PBE against the same mixture run on F6K4Pb (#167), compare: mixture finished: PBE energy relative to the mixture of competing phases = 42 meV per atom
PBE against the same mixture run on CaGa2Ni4 (#136), compare: mixture finished: PBE energy relative to the mixture of competing phases = 46 meV per atom
PBE against the same mixture run on Bi4K3Te8 (#164), compare: mixture finished: PBE energy relative to the mixture of competing phases = 44 meV per atom